Crystal, Symmetry, System, Theory, Remark, Result
K4Al3Si3O12Cl, P-43n, -, diffusion Monte Carlo on cohesion (with LDA's fixed nodes), -, diffusion Monte Carlo cohesive energy 5.72 eV/atom
LaCrTeO6 (10-12), "P-31c, no. 163", -, r²SCAN, -, surface energy γ 1.16 J m-2
chalcopyrite ZnSnP2, I-42d, (111) surface, r2SCAN+rVV10, may be polar, surface energy γ 1.11 J m-2
FePt2Be, P4/mmm, -, r²SCAN, -, enthalpy of formation -0.57 eV/atom
Mg4ZnSe5 (11-20), "R3m, no. 160", -, r²SCAN, -, surface energy γ 0.51 J m-2
Ba2ZnGeSi2, "Fmmm, no. 69", -, r²SCAN, -, magnetic moment 0.00 Bohr magnetons per atom
Ba3CaP2Cl2, "Cm, no. 8", -, "diffusion Monte Carlo on cohesion (with LDA's fixed nodes, against r2SCAN+rVV10)", -, DMC correction to the cohesive energy -0.21 eV/atom
KNa4Cl5, "R-3m, no. 166", -, r2SCAN+rVV10, -, mass per unit volume 2.21 g/cc; decomposition energy (negative if stable) 11 meV/atom; E_coh 3.37 eV/atom